First-principles data

formula  space group  functional  result
Ni$_{8}$GeSi$_{7}$  P-1  r2SCAN meta-GGA  resistivity–mean free path product along the worst axis 16.4 ×10⁻¹⁶ Ω m²
Ac$_{2}$RuO$_{6}$  P2$_{1}$/c  r2SCAN meta-GGA  number of 2p electrons per oxygen atom in filled states 4.7; occupied O 2p band center relative to the valence band maximum -2.55 eV